- C14 Laves phase ErRe2: DFT (r2SCAN) plasma frequency 4.11 eV, rms Fermi velocity 4.15 ×10⁵ m/s, resistivity times mean free path 13.1 ×10⁻¹⁶ Ω m², lowest plasma frequency 3.93 eV, highest plasma frequency 4.45 eV, resistivity times mean free path along best axis 10.9 ×10⁻¹⁶ Ω m²
- CaMg2Al9 [R-3m]: DFT (r2SCAN) plasma frequency 6.11 eV, rms Fermi velocity 8.09 ×10⁵ m/s, resistivity times mean free path 11.5 ×10⁻¹⁶ Ω m², lowest plasma frequency 5.87 eV, highest plasma frequency 6.55 eV, resistivity times mean free path along best axis 10.2 ×10⁻¹⁶ Ω m²
- Ca2CoPt3Si4 [P-4m2]: DFT (r2SCAN) plasma frequency 3.46 eV, rms Fermi velocity 4.44 ×10⁵ m/s, resistivity times mean free path 19.1 ×10⁻¹⁶ Ω m², lowest plasma frequency 2.19 eV, highest plasma frequency 3.95 eV, resistivity times mean free path along best axis 14.9 ×10⁻¹⁶ Ω m²
- tetragonal CoPdPtAu [P4mm]: DFT (r2SCAN) plasma frequency 5.05 eV, rms Fermi velocity 5.30 ×10⁵ m/s, resistivity times mean free path 11.0 ×10⁻¹⁶ Ω m², lowest plasma frequency 3.28 eV, highest plasma frequency 5.73 eV, resistivity times mean free path along best axis 8.54 ×10⁻¹⁶ Ω m²
- hexagonal Hf3Ru3Ge2Si [P-62m]: DFT (r2SCAN) plasma frequency 4.02 eV, rms Fermi velocity 5.09 ×10⁵ m/s, resistivity times mean free path 16.4 ×10⁻¹⁶ Ω m², lowest plasma frequency 1.84 eV, highest plasma frequency 6.45 eV, resistivity times mean free path along best axis 6.83 ×10⁻¹⁶ Ω m²
- V6Mo3Cr [P21/m]: DFT (r2SCAN) plasma frequency 4.01 eV, rms Fermi velocity 3.06 ×10⁵ m/s, resistivity times mean free path 10.7 ×10⁻¹⁶ Ω m², lowest plasma frequency 3.92 eV, highest plasma frequency 4.14 eV, resistivity times mean free path along best axis 9.85 ×10⁻¹⁶ Ω m²
- hexagonal Hf6AuSb2 [P-62m]: DFT (r2SCAN) plasma frequency 3.19 eV, rms Fermi velocity 3.86 ×10⁵ m/s, resistivity times mean free path 19.2 ×10⁻¹⁶ Ω m², lowest plasma frequency 1.54 eV, highest plasma frequency 5.07 eV, resistivity times mean free path along best axis 7.73 ×10⁻¹⁶ Ω m²
- orthorhombic CoNi5 [Cmmm]: DFT (r2SCAN) plasma frequency 6.63 eV, rms Fermi velocity 4.38 ×10⁵ m/s, resistivity times mean free path 6.83 ×10⁻¹⁶ Ω m², lowest plasma frequency 6.52 eV, highest plasma frequency 6.75 eV, resistivity times mean free path along best axis 6.00 ×10⁻¹⁶ Ω m²